Crystal	Method	Remark	Result
hexagonal MoSe2 (0001) contacted by monoclinic Pd7Se2 (001)	r2SCAN+rVV10 with HSE06 band edges	this method failed a lab check: a barrier's change between two metals on one substrate	Φ_Bn 0.69 eV; Φ_Bp 0.71 eV
amorphous Al2O3–ML MoTe2 interface	dielectric-dependent PBE0	a learned potential made the glass; this method failed its lab check	computed gate dielectric bandgap 7.250 eV
amorphous Si0.1Hf0.9O2–Ge interface	r2SCAN with hybrid band edges, after melting in r2SCAN	this method failed its lab check	electron injection barrier 2.87 eV; hole injection barrier 2.992 eV
hexagonal PtSn (10-11)/rhombohedral RbLuS2 (0001)	r2SCAN+rVV10	this method failed a lab check: work of separation	interface separation energy 0.45 J/m^2
WSi2 on a Si (100) substrate, with C segregation	r2SCAN with HSE06 band edges	this method failed its lab check	Φ_Bn 0.69 eV; Φ_Bp 0.43 eV
β-Mn-type Mo3Al2C (110)/pyrochlore Gd2Ti2O7 (110)	r2SCAN+rVV10	-	shortest nearest-neighbor distance across the interface 1.80 Å; interface dipole potential step ΔV 1.27 eV
1T-PtTe2 (0001)/orthorhombic PtSi (101)	r2SCAN+rVV10	-	interface separation energy 1.22 J/m^2; shortest nearest-neighbor distance across the interface 2.66 Å; contact potential difference (CPD) -0.61 eV
ZrGe on an InGaP2 (110) substrate	r2SCAN with HSE06 band edges	this method failed its lab check	Φ_Bn 0.76 eV; Φ_Bp 0.98 eV